Simulation summary

MoWN2 in P3m1, C substituting for N (site 2 of 4), 1 in 16 by DFT (PBE) → substitution energy -0.05 eV
Co3Ni2Si10 in P-1, Cu substituting for Ni, 1 in 4 by r2SCAN meta-GGA → substitution energy 1.62 eV
CZr in #194, B replacing C (B_{C}), on 1 of 16 sublattice sites by DFT (PBEsol) (remark: doubtful) → substitution energy 1.66 eV
MoVS3Se in P3m1, Nb substituting for V, 1 in 4 by vdW-DF (remark: doubtful: it includes the strain energy of another functional's geometry) → substitution energy -0.29 eV
SD-Li2NO2P, Ge replacing P (Ge_{P}), on 1 of 6 sublattice sites by DFT (PBEsol) → substitution energy 4.60 eV
Ge2HfLi2Sr in #189, Bi replacing Ge (Bi_{Ge}) (next to 6 Li), on 1 of 12 sublattice sites by PET-OMat-S (machine-learned potential) → substitution energy 0.19 eV
ordered Ga0.4Al0.6 in #12, Sn replacing Ga (Sn_{Ga}), on 1 of 16 sublattice sites by r2SCAN meta-GGA (remark: doubtful: it includes the strain energy of another functional's geometry) → substitution energy 0.73 eV
In2CS in P3m1, Si substituting for In (4-fold site), under +1% of biaxial strain in the (0001) plane (on the ordered crystal's own axes), 1 in 18 by DFT (PBEsol) → substitution energy 0.60 eV
CuSbSr in #194, Sn replacing Sb (Sn_{Sb}), on 1 of 8 sublattice sites by DFT (PBE) (remark: doubtful) → substitution energy 0.79 eV
ordered Ge0.1Si0.9 in #160, Al replacing Si (Al_{Si}) (site 4 of 9), on 1 of 36 sublattice sites by DFT (PBEsol) → substitution energy 0.95 eV
AsGa, Ge replacing Ga (Ge_{Ga}), on 1 of 16 sublattice sites by DFT-LDA (remark: doubtful: it includes the strain energy of another functional's geometry) → substitution energy 1.36 eV
Mo2Si4Ta3Zr3 in #38, W replacing Mo (W_{Mo}) (next to 1 Mo, 4 Si, 6 Ta and 4 Zr), on 1 of 4 sublattice sites by DFT (PBEsol) → substitution energy 0.20 eV
alpha-Si3N4 in P31c, S substituting for N (site 4 of 4), 1 in 16 by DFT (PBEsol) (remark: doubtful: it includes the strain energy of another functional's geometry) → substitution energy 4.73 eV
In2Ga2SSe3 in P3m1, Hg substituting for Ga (next to 1 Ga and 3 Se), 1 in 8 by PET-OMat-S+D3(BJ) (machine-learned potential) → substitution energy 1.19 eV
CoCu2Ni in #99, Ir replacing Cu (Ir_{Cu}) (next to 8 Cu and 4 Ni), (001)-oriented, in-plane biaxial strain of -3.6%, 1 of 18 sites doped by r2SCAN meta-GGA (remark: doubtful: it includes the strain energy of another functional's geometry) → substitution energy 0.46 eV
In3GaP2As2 in R3m, Si substituting for As (next to 3 Ga and 1 In), 1 in 8 by AM05 (remark: doubtful: it includes the strain energy of another functional's geometry) → substitution energy 1.41 eV